We ran DFT-PBEsol on monoclinic Ca2Al3SnGe4 in Cm (remark: doubtful: the cell and its end members may not have kept one structure) and found that its energy of mixing from CaAl2Ge2 and CaSn2Ge2 in the P-3m1 structure is 36.90 meV/atom.